{"compound": "La5RuIr2", "space_group": "Cm", "method": "r2SCAN", "field gradient Vzz (Ru) [×10²¹ V/m²]": 2.36, "field gradient's asymmetry (Ru)": 0.73, "quadrupole coupling size (Ru) [MHz]": 26.2, "highest NQR line (Ru) [MHz]": 7.26}
{"compound": "CaBiSc2O6", "space_group": "R3", "method": "r2SCAN", "field gradient Vzz (Ca) [×10²¹ V/m²]": 2.55, "field gradient's asymmetry (Ca)": 0.00, "quadrupole coupling size (Ca) [MHz]": 2.52, "highest NQR line (Ca) [MHz]": 0.540, "field gradient Vzz (Bi) [×10²¹ V/m²]": -5.00, "field gradient's asymmetry (Bi)": 0.00}